a free-standing (011) film of 8 cation layers cut from non-polar orthorhombic (Pbcn) Hf0.5Zr0.5O2 (indexed on a 4.9 × 5.7 × 5.2 Å cell, Hf and Zr in alternate planes, bare) was studied in r2SCAN+rVV10 (remark: not checked against measurements), where its surface stress along the cell's 4.95 Å edge (positive if tensile) equals -2.42 N/m, its surface stress perpendicular to the cell's 4.95 Å edge (positive if tensile) equals -0.75 N/m and its magnitude of the shear surface stress along the cell's 4.95 Å edge equals 0.09 N/m.

An O atom (neighbours Ga at 1.88 Å (which has 4 O), Ga at 1.91 Å (4 O), Ga at 1.92 Å (4 O); 2.91 Å from the defect) at an O vacancy (charge +1; the missing O was bonded to 1 Ga and 2 Zn; nearest metals Ga at 1.6 Å, Zn at 1.6 Å, Zn at 2.5 Å, Ga at 3.3 Å and Ga at 3.3 Å) in amorphous gallium zinc oxide with an atomic Ga:Zn ratio of 1:1 was studied in LAK on r2SCAN geometries (remark: not checked against measurements; a learned potential made the glass; this form is never the stable one in HSE06), where its isotropic ¹⁷O hyperfine coupling equals -92.0 MHz, its principal ¹⁷O hyperfine value (smallest in size) equals -80.0 MHz, its principal ¹⁷O hyperfine value (middle in size) equals -81.0 MHz and its principal ¹⁷O hyperfine value (largest in size) equals -116 MHz.

Within HSE06 on r2SCAN geometries, an In atom (bonded to 6 O; 3.80 Å from the defect) at an O vacancy holding one H (charge -1; as H on metal; the missing O was bonded to 1 In and 2 Zn; nearest metals Zn at 1.9 Å, Zn at 1.9 Å, In at 2.5 Å, Zn at 3.0 Å and Ga at 3.1 Å) in a-In–Ga–Zn–O with cation ratio In:Ga:Zn = 1:1:4 (remark: such values missed their lab check, which had only other elements; a learned potential made the glass; metals trap two of the electrons, and in HSE06 such forms are almost never as stable as charge +1; includes a lasting rearrangement of the glass; the sign means little, as η is near 1) is found to have a quadrupole coupling C_Q of ¹¹⁵In of 137 MHz.

substitutional Al on the Mo site in the Mo(110)/amorphous SiO2/Mo(110) stack with 1.8 extra O atoms per nm² (outermost electrode layer at interface 1, site coordinated by 6 Mo + 2 O, 8.9×10¹³ cm⁻²) was studied in DFT-PBEsol (remark: one site in one model; includes a wider rearrangement of the stack; only its sign was checked against measurements), where its shift of the electron barrier (positive if the effective work function rises) equals -0.01 eV.

Within PBE0-D3(BJ)//ωB97X-D3(BJ), the gas-phase dissociative ionization e⁻ + SiMe3(NCO) → SiMe3⁺ + NCO + 2 e⁻ (remark: not checked against measurements) is found to have a thermochemical threshold energy at 0 K of 11.48 eV.

an isolated Na⁰–Zn⁰ atom pair (lowest electronic state obtained, classical binary collision, repulsive part of the potential only, energy in the centre-of-mass frame) was studied in scalar-relativistic LDA (remark: not checked against measurements), where its momentum-transfer cross section (at 100 eV) equals 2.76 Å², its momentum-transfer cross section (at 300 eV) equals 1.63 Å², its momentum-transfer cross section (at 1000 eV) equals 0.770 Å² and its momentum-transfer cross section (at 3000 eV) equals 0.353 Å².

Within DFT-r2SCAN, a-In-Ga-Zn-O (In:Ga:Zn = 1:3:6) containing an H_i defect (H bound to Ga/Zn at 1.56/2.08 Å, q = -1, no O closer to H than the one at 2.40 Å) (remark: a learned potential made the glass; this method's wavenumbers just missed their lab check) is found to have a highest harmonic wavenumber of H of 1918 cm-1 and a Bader charge of H of -0.41 e.

The etch step Cl2(g) → Cl (held as an anion, near the surface but with no covalent bond to it) + Cl (on the site's own Si and its neighbour Si), with the surface's Si-Si (the named bond) parted (the first reaction of Cl2 near the Si-Si dimer bond of (*Si)2(*SiCl)SiCl) on Si(100)-(2×1) surface with every surface dimer terminated by one Cl per atom (surface area of 1.18 nm² per cell) was studied in transition-state theory on RPBE//r2SCAN+rVV10 (remark: r2SCAN+rVV10 missed its lab check on barriers; another bond may react more easily), where its log10 of the rate of crossing the barrier in s⁻¹ (from the gas at 1 Torr, per free site, 25 °C) equals -20.0, its log10 of the rate of crossing the barrier in s⁻¹ (from the gas at 1 Torr, per free site, 250 °C) equals -10.3 and its log10 of the rate of crossing the barrier in s⁻¹ (from the gas at 1 Torr, per free site, 600 °C) equals -5.1.

Within HSE06 ΔSCF on r2SCAN geometries, a Ga atom (neighbours O at 1.82, 1.85, 1.85 and 1.86 Å; nearest metal Ga at 2.90 Å; 2.41 Å from the defect) at interstitial H (charge +1; as a hydroxyl; nearest metals Ga at 2.4 Å, Zn at 2.5 Å, Ga at 3.1 Å, In at 3.2 Å and Zn at 3.7 Å) in a-In–Ga–Zn–O with cation ratio In:Ga:Zn = 3:2:1 (remark: not checked against measurements; a learned potential made the glass; without the cell's charged background, about 0.2 eV higher per unit of positive charge) is found to have a core-level Ga 2p binding-energy shift (relative to its element's mean in the defect-free film) of 0.38 eV.

Within r2SCAN + Kubo-Greenwood on PBEsol geometries, chemical (antisite) disorder in Mo3Al [Pm-3n] (LRO parameter 0.00, ordered = 1, random = 0, no phonons, orientation-averaged) (remark: not checked against measurements) is found to have a residual resistivity of 109 μΩ cm.

NH3* on N/Ti-terminated TiN(100) was studied in RPBE//rev-vdW-DF2 (remark: the same calculation in rev-vdW-DF2 missed its lab check), where its adsorption energy (negative if bound) equals -0.37 eV.

The ligand transfer Cl* + Zn(C2H5)2 → C2H5* + ZnCl(C2H5), which hands C2H5 to a top Ni atom (originally bonded to 5 Cl) on NiCl2(10-14) (surface area of 1.44 nm² per cell) was studied in rev-vdW-DF2//r2SCAN+rVV10 (remark: r2SCAN+rVV10 missed its lab check on barriers; a lower path may exist; a spin crossing wasn't calculated; its electronic state is in doubt; the saddle may be that of another motion), where its activation barrier (from the adsorbed state) equals 0.24 eV, its transition-state energy (relative to the separated reactants) equals -0.51 eV, its reverse barrier (from an intermediate) equals 0.57 eV and its overall barrier (largest rise from any state to a later one, desorption included) equals 0.80 eV.

Ge-doped polar orthorhombic (Pca2_1) ZrO2 with Ge on 6.25% of the cation sites and uncompensated vacancies on 1.56% of the O sites (cell and ions relaxed to zero stress, single Zr30Ge2O63 SQS cell) was studied in DFT-PBEsol (remark: not checked against measurements), where its mean static permittivity (at fixed strain) equals 29.2, its mean optical permittivity equals 5.54, its static permittivity along the long axis a (at fixed strain) equals 27.4, its static permittivity along b (at fixed strain) equals 29.7 and its static permittivity along the polar axis c (at fixed strain) equals 30.6.

a freestanding Hf0.5Zr0.5O2 membrane with (101) faces and 6 cation layers, derived from the tetragonal P42/nmc polymorph (indexed on a 3.6 × 3.6 × 5.2 Å cell, Hf and Zr in alternate planes, bare, doped with 1 Ge for Hf per 45 Å² cell, dopants in the middle layers) was studied in LDA on r2SCAN+rVV10 geometries (remark: not checked against measurements), where its solution energy (taking up rutile GeO2 and giving off monoclinic HfO2) equals 0.152 eV per Ge and its magnitude of the change on doping in the vacuum-level step equals 0.03 eV.

the gas-phase reaction Ir(MeCp)(C4H6) → Ir(MeCp) + butadiene (C4H6: butadiene) was studied in a collision-limit estimate on ωB97M(2)//PBE0-D3(BJ) (remark: not checked against measurements), where its log10 of an upper bound on the high-pressure rate constant in s⁻¹ (200 °C) equals -33.2, its log10 of an upper bound on the high-pressure rate constant in s⁻¹ (300 °C) equals -23.7 and its log10 of an upper bound on the high-pressure rate constant in s⁻¹ (400 °C) equals -17.0.

Within DFT-PBEsol, C at the coincidence interface of Cu(111) with β-Si3N4(0001) (one solute atom per 0.50 nm², matched at 9:1 surface cells, rotated by 0°, Si3N4 strained by -0.3% and -0.3%) (remark: the same calculation in r2SCAN missed its lab check; an idealized interface, with no sites tried inside the Si3N4; the conductor would break within itself first; the fracture surfaces are metastable) is found to have a Rice-Wang change in the work of separation per solute atom (negative if embrittling) (solute on the Cu fracture surface) of 0.39 eV.